First-principles data

At the HSE06 level, substitutional In on the As site near the In-terminated InAs(001) surface covered with HfO$_2$ (1.1 Å into the InAs from interface 2, the lower cation-terminated (001) face of InAs against HfO2, at a site bonded to 4 In) (remark: one site in one model; one charge is only metastable; includes a wider rearrangement of the stack; not converged with the cell's size; this method missed its lab check; includes rebonding) shows an E$_T$,vert(+3→+2) − E$_V$(InAs) of 0.80 eV, an E(q = +2, geometry of q = +3) − E(q = +2, relaxed geometry) of 0.90 eV and a mass-weighted structural difference between the equilibrium geometries in charge states +3 and +2 of 22.7 amu^½ Å.